DFT results

Task: estimate the r²SCAN result for AuSbY (space group P63/mmc).
Answer: density 9.17 g/cm³, energy above competing phases 12 meV/atom, cohesive energy 4.35 eV/atom and states at Fermi level 0.04 per eV per atom

Task: estimate the r²SCAN result for Bi4CoNiO8 (space group P4/n).
Answer: density 8.62 g/cm³, energy above competing phases 38 meV/atom and cohesive energy 4.17 eV/atom

Q: What does r2SCAN+U give for CrGeMnO6 (space group Pna21)?
A: The density is 5.51 g/cm³ and the energy above competing phases is 49 meV/atom.

Q: What does r2SCAN+rVV10 give for CNTa3 (space group Cmcm)?
A: The density is 15.55 g/cm³, the energy above competing phases is 278 meV/atom, the cohesive energy is 8.23 eV/atom and the states at Fermi level is 0.34 per eV per atom.

Task: estimate the r2SCAN+rVV10 result for C2Cl2Cr4S (space group P63/mmc).
Answer: density 4.68 g/cm³, energy above competing phases 1 meV/atom and cohesive energy 4.71 eV/atom

As measured, AuCs (Pm-3m) has a density of 7.065 g/cm³ (CsCl type).
Task: estimate the r2SCAN+rVV10 result for AuCs (space group Pm-3m).
Answer: density 7.45 g/cm³ and cohesive energy 2.61 eV/atom

Task: estimate the r²SCAN result for RbMnI3 (space group Cc).
Answer: density 3.63 g/cm³ and cohesive energy 2.72 eV/atom

Q: What does PBE give for AgO3P (space group P212121)?
A: The density is 3.83 g/cm³ and the cohesive energy is 4.60 eV/atom.

Task: estimate the r²SCAN result for BNb2P (space group P63/mmc).
Answer: density 6.67 g/cm³, energy above competing phases 41 meV/atom, cohesive energy 6.55 eV/atom and states at Fermi level 0.27 per eV per atom

In experiments on CrLiS2 (P-3m1), the density is 3.26 g/cm³ (ordered NiAs type, X-ray density, X-ray diffraction).
Q: What does r2SCAN+rVV10 give for CrLiS2 (space group P-3m1)?
A: The density is 3.30 g/cm³, the energy above competing phases is -81 meV/atom and the cohesive energy is 4.19 eV/atom.

Task: estimate the PBE result for LaIrH6 (space group R-3m).
Answer: density 7.16 g/cm³, energy above competing phases -125 meV/atom and cohesive energy 3.56 eV/atom

Q: What does r²SCAN give for Cu2GdRb3S4 (space group R-3m)?
A: The density is 4.42 g/cm³, the energy above competing phases is 37 meV/atom and the cohesive energy is 3.91 eV/atom.

Task: estimate the r2SCAN+U result for K6Ni7F21 (space group R-3).
Answer: density 3.94 g/cm³, energy above competing phases 22 meV/atom and states at Fermi level 0.14 per eV per atom

Q: What does r²SCAN give for Hf3Ni3GaSi2 (space group P-62m)?
A: The density is 10.50 g/cm³, the energy above competing phases is 58 meV/atom, the cohesive energy is 5.80 eV/atom and the states at Fermi level is 0.39 per eV per atom.

Q: What does r2SCAN+rVV10 give for AgBi2I3O2 (space group P21/m)?
A: The density is 7.17 g/cm³, the energy above competing phases is 39 meV/atom, the cohesive energy is 3.14 eV/atom and the states at Fermi level is 0.04 per eV per atom.

Q: What does r2SCAN+rVV10 give for Cl4O4PbU2 (space group P2/m)?
A: The density is 5.81 g/cm³, the energy above competing phases is 35 meV/atom and the cohesive energy is 5.50 eV/atom.